Calculated properties

the gas-phase dissociation MoBr2(CO)3 → MoBr(CO)3 + Br / PBE0-D3(BJ)//ωB97X-D3(BJ) (remark: not checked against measurements; a ground state's spin is unsure) / bond dissociation energy at 0 K 2.58 eV
the gas-phase dissociation BCl(NEt2) → B(NEt2) + Cl / PBE0-D3(BJ)//ωB97X-D3(BJ) (remark: not checked against measurements) / bond dissociation energy at 0 K 4.02 eV